According to r2SCAN+rVV10, rhombohedral BaBiO3 (R-3) (+1.5% biaxial strain in the (11-20) plane) has an average in-plane normal stress (+ tensile, − compressive) of 2.000 GPa.
At the vdW-DF-cx level, Rh2In3 (P-3m1) shows a N(E) within ~0.2 eV of EF of 0.642 states/eV per atom.
According to HSE06+BSE, BaClBr (P4/nmm) has a refractive index n at 589 nm with electron-hole interaction of 1.927.
According to rev-vdW-DF2, Sn2Mo2SSe7 (P3m1) (cell parameters taken from Ti2Mo2SSe7) has a N(E) within ~0.4 eV of EF of 0.349 states/eV per atom.